Computed values

formula	space group	system	method	result
BiSbTe2	P3m1	-	HSE06 with spin-orbit coupling	calculated band gap E_g 0.0 eV
Mg2Al2Te2S3	P-3m1	-	r2SCAN+rVV10	net magnetic moment μ 0.0 μB/atom
YFeAl	Imma	-	r²SCAN	modulus of rigidity (G) 54 GPa; tensile modulus 134 GPa
(211) MnCu2Ag surface	Fm-3m	-	r²SCAN	E_vac − E_F 4.2 eV
Mg5In3	Fmmm	(111) surface	r²SCAN	E_vac − E_F 3.9 eV
FePt2	I4/mmm	-	r²SCAN	net magnetic moment μ 1.3 μB/atom
Ca2ZnN2	I4/mmm	-	r²SCAN	bulk modulus B_0 88 GPa
(100) Ag2HgTeBr2 surface	Cmc21	-	r2SCAN+rVV10	surface energy 0.2 J/m^2
BaLa2S4	I-42d	-	HSE	calculated band gap E_g 3.0 eV
TaVO4	I41md	-	r²SCAN	mean atomic volume 11 Å³ per atom
PdSn4	Ccce	-	GGA-PBEsol	net magnetic moment μ 0.0 μB/atom
(001) Y3Ni3Ga8 surface	Immm	spin-unpolarized	GGA-PBEsol	E_vac − E_F 3.6 eV